Formula & Case & Theory & Remark & Average per-bond N–Ag ICOHP of introduced nitrogen (coordinated by 6 Ag, at least one exceeding its height by more than 0.6 Å) [eV] & Mean nitrogen–silver bond order from ICOBI for added nitrogen that is 6-fold coordinated by silver and sits over 0.6 Å below at least one of those atoms \\
\hline
N-covered Ag(111) at a coverage of 10.4 N atoms/nm², starting from the clean surface & 0.86 nm^2 surface supercell & r2SCAN+rVV10 & a rebuilt layer, which a real surface needn't reach; from a provisional projection & -2.11 & 0.29 \\